DFT results

Task: estimate the r²SCAN+rVV10 result for orthorhombic LaRhGe₂ (No. 63).
Answer: calculated bandgap 0.00 eV